DFT results

trigonal Fe$_{2}$Rh$_{3}$Cu intermetallic (No. 164), (10$\bar{1}$0) surface plane, 3.6 Å slab by MACE-MPA-0 (machine-learned potential) -> γ$_{surf}$ 1.90 J m⁻²